{"formula": "wurtzite aluminum nitride", "case": "Ge at the Al position adjacent to the Al vacancy, charge 0, spin 1, about C1 symmetry, nucleus: Al with 4 N at 1.87 to 1.92 Å, 4.59 Å from the atom with the most spin", "xc": "HSE06", "remark": "the isotropic part lacks core polarization", "isotropic component of the aluminum-27 hyperfine interaction [MHz]": -13.8, "²⁷Al anisotropic hyperfine constant b (A∥ = a + 2b) [MHz]": 0.45}
{"formula": "theta-aluminum oxide", "case": "Hf at the Al position adjacent to the O vacancy, charge 0, spin 1/2, on the Al site with 6 O at a mean 1.93 Å and the O site with 3 Al at a mean 1.79 Å, about Cs symmetry, nucleus: Al with 6 O at 1.86 to 2.02 Å, 3.21 Å from the atom with the most spin, mean of 2 alike", "xc": "HSE06", "remark": "the isotropic part lacks core polarization", "isotropic component of the aluminum-27 hyperfine interaction [MHz]": 10.9, "²⁷Al anisotropic hyperfine constant b (A∥ = a + 2b) [MHz]": 0.67}